Within PBEsol on rescaled r2SCAN geometries, fluorine in an interstitial position in RuO₂ (ruthenium dioxide) in P4₂/mnm (HF/H₂ atmosphere at 1 bar per gas, in the absence of compound formation) (remark: not checked against measurements; run without spin, though r2SCAN would give the crystal moments) is found to have a log₁₀ ceq (dissolved F atoms per host atom, T = 100 °C) of -64.8, a log₁₀ ceq (dissolved F atoms per host atom, T = 400 °C) of -37.8 and a log₁₀ ceq (dissolved F atoms per host atom, T = 800 °C) of -25.1.
The F–vacancy complex in Hf (hafnium) in P6₃/mmc (equilibrium vacancies, 1 bar F₂, compound formation excluded) was studied in RPBE on rescaled r2SCAN geometries (remark: not checked against measurements; beyond the dilute limit, so only a formal value), where its log₁₀ ceq (dissolved F atoms per host atom, T = 100 °C) equals 18.3, its log₁₀ ceq (dissolved F atoms per host atom, T = 400 °C) equals 8.7 and its log₁₀ ceq (dissolved F atoms per host atom, T = 800 °C) equals 4.3.
F trapped at a vacancy in Os in P63/mmc (vacancies in equilibrium, under 1 bar of F2, if no compound forms) was studied in DFT-r2SCAN (remark: not checked against measurements), where its log₁₀ ceq (dissolved F atoms per host atom, T = 100 °C) equals -44.0, its log₁₀ ceq (dissolved F atoms per host atom, T = 400 °C) equals -26.1 and its log₁₀ ceq (dissolved F atoms per host atom, T = 800 °C) equals -17.8.
Within RPBE on rescaled r2SCAN geometries, fluorine in an interstitial position in N₃Ta₄ in I4/mmm (HF/H₂ atmosphere at 1 bar per gas, in the absence of compound formation) (remark: not checked against measurements) is found to have a log₁₀ ceq (dissolved F atoms per host atom, T = 100 °C) of -47.6, a log₁₀ ceq (dissolved F atoms per host atom, T = 400 °C) of -28.5 and a log₁₀ ceq (dissolved F atoms per host atom, T = 800 °C) of -19.5.